Computed values

SG4 gives Y₆GaSb₂ (P6̄2m, no. 189) (remark: doubtful: it includes the strain energy of another functional's geometry) an E_f of -0.74 eV/atom.
HSE gives Sc₂Ni₃Si (P6₃/mmc, no. 194) (remark: doubtful: it includes the strain energy of another functional's geometry) an E_f of -0.74 eV/atom.
rev-vdW-DF2 predicts that In2Ga4Te5Se (Cm) has an E_f of -0.34 eV/atom.
r²SCAN predicts that Pd7InSb2As2 (C2/m) has an E_f of -0.41 eV/atom.
LDA predicts that Ba₃Au₄Cu₂ (C2/m, no. 12) (remark: doubtful: it includes the strain energy of another functional's geometry) has an E_f of -0.43 eV/atom.
r²SCAN+rVV10 predicts that Li3Lu3Se5S (Cm) has an E_f of -1.96 eV/atom.
GGA-PBEsol predicts that Ti4AgAu5 (Cmmm) has an E_f of -0.35 eV/atom.
LDA predicts that RuAl₃ (P4₂/mnm, no. 136) (remark: doubtful: it includes the strain energy of another functional's geometry) has an E_f of -0.47 eV/atom.
GGA-PBEsol gives FeCo4 (P-6m2) an E_f of 0.04 eV/atom.
r²SCAN gives Ni₃Al₃Ga (R3̄m, no. 166) an E_f of -0.52 eV/atom.
PET-OMat-S (machine-learned potential) predicts that IrCo₅Al₆ (Cmmm, no. 65) has an E_f of -0.66 eV/atom.
rev-vdW-DF2 predicts that BaPdGeSi₂ (I4mm, no. 107) has an E_f of -0.48 eV/atom.
optB88-vdW gives Cs₄Bi₂O₅ (Cm, no. 8) an E_f of -1.58 eV/atom.
HSE gives Ba₂MgZnGe₂ (C2/m, no. 12) (remark: doubtful: it includes the strain energy of another functional's geometry) an E_f of -0.52 eV/atom.
LDA predicts that Ge₂Si (C2, no. 5) (remark: doubtful: it includes the strain energy of another functional's geometry) has an E_f of 0.16 eV/atom.
rev-vdW-DF2 predicts that Pt₃Cu₂ (P4/m, no. 83) (remark: doubtful: it includes the strain energy of another functional's geometry) has an E_f of -0.09 eV/atom.